{"compound": "Ba3MgO4", "space_group": "P4/nmm", "method": "DFT-r2SCAN", "atomic volume [Å3/atom]": 18.2}
{"compound": "Bi4B18SeS17", "space_group": "P-3m1", "method": "DFT-HSE06", "computed lowest direct bandgap [eV]": 0.56}
{"compound": "BiRuO4", "space_group": "P2_1", "method": "DFT-r2SCAN", "ΔHf [eV per atom]": -1.19}
{"compound": "FeTaO4", "space_group": "P-1", "method": "r²SCAN+U+rVV10", "site magnetic moment (max.) [μB]": 3.92, "Js [T]": 0.00, "E(lowest non-FM order) − E(FM) [meV per magnetic atom]": -69.4, "experimental value": "FeTaO4 (P42/mnm): ordered moment 2.96 μB (for Fe, 77 K)"}